| crystal | symmetry | system | method | remark | surface energy σ [J m-2] |
|---|---|---|---|---|---|
| Ni7Al3 | No. 12 | (010) slab, 3.6 Å thick | optPBE-vdW | doubtful: it includes the strain energy of another functional's geometry | 2.06 |
| U2Co2In | No. 127 | (100) slab, 14.6 Å thick | MACE-MPA-0 (machine-learned potential) | - | 1.58 |
| Ni6In2SnSb | No. 187 | (11-20) slab, 6.2 Å thick | HSE06 hybrid DFT | doubtful: it includes the strain energy of another functional's geometry | 1.20 |
| cadmium sulfide (CdS) | No. 136 | (110) slab, 17.5 Å thick | MACE-MPA-0 (machine-learned potential) | - | 0.90 |
| PtAu | Cmmm | (100) surface, 8.3 Å film | PET-MAD-S 1.6 (machine-learned potential) | - | 1.88 |
| BaIr2As2 | I4/mmm | (100) surface, 8.1 Å film | BEEF-vdW | doubtful: it includes the strain energy of another functional's geometry | 0.77 |
| Zr2PdGa | No. 123 | (110) slab, 8.5 Å thick | PET-OMat-S (machine-learned potential) | - | 1.33 |
| BeZn3Se4 | No. 160 | (11-20) slab, 5.8 Å thick | r²SCAN+rVV10 | - | 0.57 |
| TiPt2Al | No. 123 | (110) slab, 4.0 Å thick | PET-OMat-S (machine-learned potential) | - | 1.70 |
| Nb3N2 | No. 167 | (0001) slab, 10.3 Å thick | r2SCAN meta-GGA | - | 2.61 |
| YScSn | P4/nmm | (001) surface, 8.1 Å film | SevenNet-0 (machine-learned potential) | - | 0.69 |
| Zr2InAl | No. 139 | (100) slab, 6.5 Å thick | optB88-vdW | doubtful: it includes the strain energy of another functional's geometry | 1.51 |